{"formula": "monoclinic ZrO2", "sg": "P21/c", "case": "Cl on O's site next to F on O's site, charge -1, spin 1/2, on the O site with 3 Zr at a mean 2.09 Å and the O site with 3 Zr at a mean 2.09 Å, about C1 symmetry", "xc": "r²SCAN on HSE06 geometries", "remark": "this charge is never the stable one", "total spin population on the Cl atoms [electrons]": 0.01, "total spin population on the F atoms [electrons]": 0.00, "total spin population on the O atoms [electrons]": 0.29, "total spin population on the Zr atoms [electrons]": 0.70}